[ωB97M-V//r2SCAN+rVV10] Si(100)-(2×1), with one H on each dimer atom, reaction Si-H* + SiMe3Cl → Si-SiMe3* + HCl (ligand exchange on a hydrogen-ended surface), 1.18 nm² cell (remark: not checked against measurements): activation barrier (from the adsorbed state) = 2.07 eV, transition-state energy (relative to the separated reactants) = 1.67 eV, reverse barrier (from the adsorbed products) = 0.92 eV, overall barrier (largest rise from any state to a later one, desorption included) = 2.07 eV
[HSE06-D3(BJ)//r2SCAN+rVV10] hydroxylated monoclinic ZrO2(-111), with 4.5 bridging OH per nm², reaction O-H* + MoOF4 → O-MoOF3* + HF, 1.33 nm² cell (remark: r2SCAN+rVV10 missed its lab check on barriers; a lower path may exist; includes a rearrangement of the surface): activation barrier (from the adsorbed state) = 0.82 eV
[optB88-vdW//r2SCAN+rVV10] clean Ir(111), reaction BuSH → C4H9S* + H* (by C-H scission; BuSH = butanethiol), A = 1.02 nm² per cell (remark: r2SCAN+rVV10 missed its lab check on barriers): activation barrier (from the adsorbed state) = 0.90 eV, transition-state energy (relative to the separated reactants) = -0.78 eV
[RPBE//r2SCAN+rVV10] amorphous HfO2 with 6.7 OH per nm², etch step *Hf + *OH + HF(g) + H2O(g) → *Hf-F + H2O(g) + H2O(g) (HF turning OH into H2O, with H2O as the proton's relay), 1.19 nm² cell (remark: not checked against measurements; one patch of a glass that a learned potential made; the barrier may be largely the molecule's release from another site): activation barrier (from the adsorbed state) = 0.41 eV, transition-state energy (relative to the separated reactants) = -0.34 eV, reverse barrier (from the adsorbed products) = 0.37 eV
[rev-vdW-DF2//r2SCAN+rVV10] wurtzite CoO(0001) with 5.7 bridging OH per nm² (a model of native cobalt oxide), reaction O-H* + RuCp2 → O-Ru(C5H5)* + CpH (RuCp2 = bis(cyclopentadienyl)ruthenium), A = 1.40 nm² per cell (remark: r2SCAN+rVV10 missed its lab check on barriers; this method nearly closes the oxide's gap): activation barrier (from the adsorbed state) = 1.65 eV, transition-state energy (relative to the separated reactants) = 1.09 eV
[rev-vdW-DF2//r2SCAN+rVV10] β-Si3N4(0001) with mixed OH/NH termination (6.0 and 6.0 groups per nm², respectively), reaction RuCpEt(CO)2 → Ru(C5H5)Et(CO)* + CO (RuCpEt(CO)2 = dicarbonyl(cyclopentadienyl)(ethyl)ruthenium), A = 1.50 nm² per cell (remark: r2SCAN+rVV10 missed its lab check on barriers; the slab has a lower form): activation barrier (from the adsorbed state) = 2.11 eV, transition-state energy (relative to the separated reactants) = 1.53 eV
[r2SCAN+rVV10] TiN(111) covered by a complete O layer continuing the N sublattice, with H on one third of the O atoms, reaction Ru(tmm)(CO)3 → Ru(tmm)(CO)2* + CO (Ru(tmm)(CO)3 = tricarbonyl(trimethylenemethane)ruthenium), A = 0.93 nm² per cell (remark: this method missed its lab check on barriers; a structure isn't fully relaxed; an approximate top, which may be no true saddle): activation barrier (from the adsorbed state) = 1.82 eV, transition-state energy (relative to the separated reactants) = 1.09 eV
[optB88-vdW//r2SCAN+rVV10] clean Cu(111), reaction HfCp(OMe)3 → Hf(OMe)3* + C5H5* (HfCp(OMe)3 = (cyclopentadienyl)trimethoxohafnium), A = 0.88 nm² per cell (remark: r2SCAN+rVV10 missed its lab check on barriers; crowded by its periodic images): activation barrier (from the adsorbed state) = 0.84 eV, transition-state energy (relative to the separated reactants) = -0.21 eV